Simulation summary

At the DFT (r2SCAN) level, Nb in Ag at 400 K shows a GB segregation free energy of -0.106 eV, an E_seg at the most stable site of -0.136 eV and a solute relaxation volume of 2.10 Å^3.
At the DFT (r2SCAN) level, Ag in Al at 550 K shows a GB segregation free energy of -0.219 eV, an E_seg at the most stable site of -0.273 eV and a solute relaxation volume of 1.89 Å^3.
At the DFT (r2SCAN) level, Mg-doped Cu at 600 K shows a GB segregation free energy of -0.460 eV, an E_seg at the most stable site of -0.618 eV and a solute relaxation volume of 5.38 Å^3.
According to DFT (r2SCAN), O-doped Ag at 500 K has a GB segregation free energy of -0.425 eV, an E_seg at the most stable site of -0.703 eV and a solute relaxation volume of 13.2 Å^3.
According to DFT (r2SCAN), Hf-doped Ni at 600 K has a GB segregation free energy of -0.950 eV, an E_seg at the most stable site of -1.10 eV and a solute relaxation volume of 9.13 Å^3.
According to DFT (r2SCAN), Cu in Ag at 850 K has a GB segregation free energy of -0.218 eV, an E_seg at the most stable site of -0.310 eV and a solute relaxation volume of -5.38 Å^3.
According to DFT (r2SCAN), Ru in Pt at 550 K has a GB segregation free energy of 0.069 eV, an E_seg at the most stable site of -0.165 eV and a solute relaxation volume of -1.81 Å^3.
According to DFT (r2SCAN), Cl-doped Cu at 400 K has a GB segregation free energy of -1.13 eV, an E_seg at the most stable site of -1.34 eV and a solute relaxation volume of 8.57 Å^3.